When an N vacancy with added 2 H near the interface of SiO2 on the polar faces of GaN (1.3 Å into the GaN from interface 1, the Ga face, (0001), of GaN against SiO2) is calculated with HSE06 (remark: one site in one model; the passivant doesn't stay bonded at the defect; the defect moves or rebonds away from this site; its depth differs with its charge; this method missed its lab check), the A_iso(69Ga) of the atom with the highest spin population, q = +4 is 4433.7 MHz.